phosphorus (P) (space group P2/m); r²SCAN+rVV10; average Bader volume of P 20.2 Å3
Na2Ba6Si4O15 (space group P21/c); r2SCAN; hole mass 2° off the bc-plane normal 1.8 m_0; m_h* along b 2.3 m_0; m* of holes at 2° from the c-axis 16 m_0